DFT results

the gas-phase reaction Ti(NH2)2(NMe2)2 → Ti(NH2)(NMe2)2 + NH2 | a collision-limit estimate on r2SCAN-D4//PBE0-D3(BJ) (remark: not checked against measurements) | common logarithm of an upper bound on the high-pressure-limit rate constant in s⁻¹ at 200 °C -22.0 | common logarithm of an upper bound on the high-pressure-limit rate constant in s⁻¹ at 300 °C -15.0 | common logarithm of an upper bound on the high-pressure-limit rate constant in s⁻¹ at 400 °C -10.1
gas-phase reaction MoFCl5 → MoCl5 + F | a collision-limit estimate on CCSD(T)//PBE0-D3(BJ) (remark: not checked against measurements) | common logarithm of an upper bound on the high-pressure-limit rate constant in s⁻¹ at 200 °C -11.1 | common logarithm of an upper bound on the high-pressure-limit rate constant in s⁻¹ at 300 °C -6.1 | common logarithm of an upper bound on the high-pressure-limit rate constant in s⁻¹ at 400 °C -2.6
the gas-phase reaction Al(iPr)Cl2 → AlCl2 + iPr | a collision-limit estimate on CCSD(T)//PBE0-D3(BJ) (remark: not checked against measurements) | common logarithm of an upper bound on the high-pressure-limit rate constant in s⁻¹ at 200 °C -14.8 | common logarithm of an upper bound on the high-pressure-limit rate constant in s⁻¹ at 300 °C -8.9 | common logarithm of an upper bound on the high-pressure-limit rate constant in s⁻¹ at 400 °C -4.7
gas-phase reaction S(NMe2)2 → S(NMe2) + NMe2 | a collision-limit estimate on ωB97M-V//PBE0-D3(BJ) (remark: not checked against measurements) | common logarithm of an upper bound on the high-pressure-limit rate constant in s⁻¹ at 200 °C -2.2 | common logarithm of an upper bound on the high-pressure-limit rate constant in s⁻¹ at 300 °C 1.7 | common logarithm of an upper bound on the high-pressure-limit rate constant in s⁻¹ at 400 °C 4.4